Compound & Symmetry & Method & Result \\
\hline
magnesium mercury zinc oxide MgHg2Zn3O6 & P3m1 & DFT-r2SCAN & theoretical density 7.403 g/cm3; average nearest-neighbor distance ⟨dNN⟩ 1.995 Å; lattice constant a 3.303 Å; unit-cell edge length c 17.04 Å; avg. NN distance at the O site (4 neighbors) 2.072 Å \\
indium aluminum gallium sulfide In2AlGaS4 & P1 & DFT-PBEsol & theoretical density 4.088 g/cm3; average nearest-neighbor distance ⟨dNN⟩ 2.392 Å; lattice constant a 6.046 Å; cell length b 6.389 Å; unit-cell edge length c 6.389 Å; avg. NN distance at the S site (2 neighbors) 2.268 Å \\